When Pd2Si (P-62m, #189) is calculated with PBEsol + defect scattering theory (remark: not checked against measurements; the crystal distorts easily, so it may depend on the cell; a host atom left its site as it relaxed; may depend on the cell's size; may not be converged with the cell's size), the ρ0 per at.% of excess Si, dilute limit, excess accommodated by Si interstitials is 60.9 uOhm cm.

When the 3-cation-layer free-standing (0001) slab of hexagonal wurtzite ZnO (P63mc) (2×2 cell, with 1 × (O²⁻ added on the positive face and O²⁻ taken off on the negative face) per 36 Å² cell) is calculated with r2SCAN+rVV10 (remark: not checked against measurements), the polar displacement at the film centre normalised to bulk, projected on the bulk polarisation direction is 100 %, the mid-film cation–anion polar displacement (in-plane magnitude) is 0.012 angstrom and the polar shift of the cation sublattice against the anion sublattice at the slab center, toward the positive face is 0.627 angstrom.

When an O atom (bonded to 1 In, 1 Ga and 2 Zn; 2.91 Å from the defect) at interstitial H (charge +1; as a hydroxyl; nearest metals In at 2.6 Å, In at 2.6 Å, Zn at 2.8 Å, In at 2.8 Å and Zn at 3.0 Å) in amorphous InGaZnO4 of low density (4.75 g/cm³) is calculated with r²SCAN (remark: such values missed their lab check; a learned potential made the glass; the sign means little, as η is near 1), the ¹⁷O QCC (C_Q) is 1.98 MHz and the asymmetry ηQ of the quadrupole coupling tensor is 0.98.

We ran HSE06 on the polar Pca2₁ phase of Hf0.5Zr0.5O2 with 18.8 cat.% Tm and compensating vacancies on 4.69% of O sites (0 GPa, Hf13Zr13Tm6O61 quasirandom supercell, single configuration) (remark: not checked against measurements; the polar phase is strongly distorted) and found that its average high-frequency dielectric constant ε∞ is 4.35.

We ran r²SCAN on the polar Pca2₁ phase of Hf0.5Zr0.5O2 with 3.12 cat.% Sr and compensating vacancies on 1.56% of O sites (0 GPa, Zr16Hf15SrO63 quasirandom supercell, single configuration) (remark: not checked against measurements) and found that its a-axis lattice constant is 5.278 angstrom, its b is 5.057 angstrom and its unit-cell dimension along the c axis is 5.103 angstrom.

When gaseous Ir(C5Me5)(CO) (name: carbonyl(pentamethylcyclopentadienyl)iridium) is calculated with ωB97X-D3(BJ) (remark: a ground state's spin is unsure), the shortest Ir–C bond length (central atom to ligand) is 1.863 angstrom, the longest Ir(center)–C(ligand) distance is 2.244 angstrom and the C-Ir-C5Me5 angle is 140 degrees.

When the surface reaction SiHCl2* → SiHCl* + Cl* on the Ni-terminated δ-Ni2Si(100) surface (axes b < a < c) is calculated with harmonic transition-state theory on optB88-vdW//rev-vdW-DF2 (remark: the same calculation in rev-vdW-DF2 missed its lab check on barriers), the log10(kf/s⁻¹) at 200 °C is 10.3, the log10(kf/s⁻¹) at 300 °C is 10.7, the log10(kf/s⁻¹) at 400 °C is 11.0 and the 300 °C reverse rate constant per site at unit coverages, log10(k/s⁻¹) is 9.8.

When the reaction [C8H20NSi]* + Hf(NMe2)4 → NMe2* + [C8H20NSi]Hf(NMe2)3* (Hf(NMe2)4 = tetrakis(dimethylamido)hafnium) at a full inhibitor layer of butyl(dimethylamino)dimethylsilane (bound by SiMe2(nBu)(NMe2) → SiC8H20N* + ½ H2; 2.0 per nm²) on pristine W(110) (1.48 nm² supercell, gas pressure 10 Pa) is calculated with transition-state theory on optB88-vdW//r2SCAN+rVV10 (remark: not checked against measurements; from a constrained structure, not a true saddle; the final products' energy is unknown; with estimated vibrations), the log10(r_net / s⁻¹) per site at 150 °C, competing reactions neglected is -29.6, the log10(r_net / s⁻¹) per site at 250 °C, competing reactions neglected is -25.3 and the log10(r_net / s⁻¹) per site at 350 °C, competing reactions neglected is -22.3.

We ran RPBE on r2SCAN geometries on the slip-type basal fault I2 on (0001) in a random hcp Ru0.917W0.083 alloy (no solute enrichment or depletion) (remark: the same calculation in r2SCAN missed its lab check) and found that its stacking-fault energy γSF is 542 mJ/m².

When a Pca2_1 ZrO2 (111) slab in vacuum (5 cation layers) (polar axis along c, 2 H2O adsorbed on each surface per 46 Å² cell) is calculated with r2SCAN+rVV10 (remark: the same calculation in HSE06 missed its lab check; it may have no barrier to the lower form; sensitive to the arrangement of H; only metastable; the k-mesh can miss a band edge), the ionization energy from the bulk VBM at the positive polar surface is 6.52 eV and the ionization energy from the bulk VBM at the negative polar surface is 7.80 eV.

We ran scalar-relativistic ωB97M-V on an isolated pair of neutral Br and Kr atoms (lowest electronic state found, relative to the separate atoms) (remark: not checked against measurements) and found that its E_int at R = 0.7 Å is 638.1 eV, its E_int at R = 0.8 Å is 390.8 eV, its E_int at R = 0.9 Å is 253.9 eV, its E_int at R = 1 Å is 170.7 eV, its E_int at R = 1.1 Å is 116.0 eV and its E_int at R = 1.2 Å is 79.09 eV.

When acetic acid adsorbed on bare cubic TaN(100), distorted (0.65 intact molecules per nm²) is calculated with r2SCAN+rVV10 (remark: this method missed its lab check; the thin slab distorts; the surface is metastable, as it has a lower form; at best metastable, as a reacted form is lower in r2SCAN+rVV10), the binding energy to the surface (negative if bound) is -2.01 eV.